{"formula": "Mg₂RuInGa₂", "sg": "C2/m", "xc": "PBEsol", "computed bandgap energy [eV]": 0.00}
{"formula": "InB₃Sb₂As₂", "sg": "Amm2", "case": "(001) biaxial strain, ε = -1.5%", "xc": "PBEsol+D3(BJ)", "computed bandgap energy [eV]": 0.00}
{"formula": "ZrZn2Si", "sg": "P4/mmm", "case": "on the lattice of TiZn2Si", "xc": "r2SCAN+D3(BJ)-ATM", "computed bandgap energy [eV]": 0.00}
{"formula": "Cd₄Zn₃S₅Te₂", "sg": "R3m", "case": "1.5 GPa", "xc": "HSE06", "computed bandgap energy [eV]": 0.50}
{"formula": "ZnHOF", "sg": "R3m", "case": "started as R3m", "measured": "ZnHOF (Pna21): optical gap 3.6 eV (298 K, direct transition assumed in Tauc analysis, UV-Vis Tauc plot)", "xc": "evGW0@r2SCAN", "computed bandgap energy [eV]": 6.61}
{"formula": "BaCa₃S₄", "sg": "Cmmm", "xc": "r2SCAN+rVV10", "computed bandgap energy [eV]": 2.52}
{"formula": "Ba2SeH2", "sg": "I4/mmm", "case": "+1% biaxial strain in the (100) plane, other dimensions held", "xc": "r2SCAN+D3(BJ)", "computed bandgap energy [eV]": 2.44}
{"formula": "CrMoPd₈", "sg": "P4/m", "xc": "r2SCAN+rVV10", "remark": "not the ground state", "computed bandgap energy [eV]": 0.00}
{"formula": "Zr₃TiP₂Te₄", "sg": "Pm", "case": "fixed Zr₃TiP₂Se₄ cell", "xc": "rev-vdW-DF2", "computed bandgap energy [eV]": 0.00}
{"formula": "MnFe₂Pt", "sg": "R3̄m", "xc": "optB88-vdW", "remark": "not the ground state", "computed bandgap energy [eV]": 0.00}
{"formula": "Sc2O3", "sg": "Immm", "measured": "Sc2O3 (cubic, Ia-3): band gap 6.0 eV", "xc": "HSE06", "computed bandgap energy [eV]": 5.06}
{"formula": "MgAg₂SnSe₄", "sg": "I4̄2m", "case": "(100) biaxial strain, ε = -0.5%", "xc": "HSE06", "computed bandgap energy [eV]": 1.05}